formula; space group; theory; mean density of states in a window of roughly ±0.4 eV centred on EF [states/eV per atom]
HfWO4; Pc, no. 7; PBE; 0.366